Q: What does PBE give for monoclinic Ge2TeS3 in C2?
A: The mean interatomic distance between germanium and its 3 nearest neighbouring atoms is 2.264 angstrom.

Q: What does rev-vdW-DF2 give for monoclinic Sn2Ge2SSeTe2 in Pm (4 + 4 superlattice)?
A: The mean interatomic distance between germanium and its 3 nearest neighbouring atoms is 2.689 angstrom and the mean interatomic distance between tin and its 3 nearest neighbouring atoms is 2.856 angstrom.